Computed values

* Zr2S3Te (C2/m), Br substituting for S (site 2 of 3), 1 in 18: r²SCAN+D3(BJ) substitution energy 0.19 eV
* Ga<sub>5</sub>AlAsSb<sub>5</sub> (Pm), substitutional B on the Ga site (B<sub>Ga</sub>) (site 5 of 5), sublattice concentration 1/20: SCAN+rVV10 (remark: doubtful: it includes the strain energy of another functional's geometry) substitution energy 2.06 eV
* Zr<sub>5</sub>Sn<sub>3</sub>P (P6<sub>3</sub>/mcm), substitutional Cd on the Sn site (Cd<sub>Sn</sub>), sublattice concentration 1/12: PET-OMat-S (machine-learned potential) substitution energy 1.35 eV
* alpha-tungsten diphosphide, substitutional Bi on the W site (Bi<sub>W</sub>), sublattice concentration 1/12: r2SCAN substitution energy 5.43 eV
* ZrPS (C2/m), substitutional Br on the S site (Br<sub>S</sub>), sublattice concentration 1/10: LDA (remark: doubtful: it includes the strain energy of another functional's geometry) substitution energy 0.08 eV
* hexagonal gallium(II) telluride, substitutional Ag on the Te site (Ag<sub>Te</sub>), sublattice concentration 1/16: LDA (remark: doubtful: it includes the strain energy of another functional's geometry) substitution energy 2.33 eV
* AgCu<sub>6</sub> (I4/mmm), substitutional Au on the Ag site (Au<sub>Ag</sub>), sublattice concentration 1/5: LDA (remark: doubtful: it includes the strain energy of another functional's geometry) substitution energy -0.26 eV
* SrYIr<sub>4</sub> (F-43m), substitutional Ba on the Sr site (Ba<sub>Sr</sub>), sublattice concentration 1/4: r2SCAN substitution energy 0.99 eV
* YIrSi<sub>3</sub> (I4mm), substitutional As on the Si site (As<sub>Si</sub>) (5-fold site), sublattice concentration 1/15: PET-OMat-S (machine-learned potential) substitution energy 0.23 eV
* In<sub>2</sub>SnGeTe<sub>4</sub> (P2/m), substitutional Si on the Ge site (Si<sub>Ge</sub>), sublattice concentration 1/4: SCAN+rVV10 (remark: doubtful: it includes the strain energy of another functional's geometry) substitution energy 0.83 eV
* Si<sub>6</sub>C<sub>5</sub>Ge (Pm), substitutional B on the C site (B<sub>C</sub>) (site 3 of 5), sublattice concentration 1/10: PBEsol substitution energy 0.34 eV
* HfGeO4 (I41/a), Pd substituting for Hf, 1 in 8: MACE-MPA-0+D3(BJ) (machine-learned potential) substitution energy 12.42 eV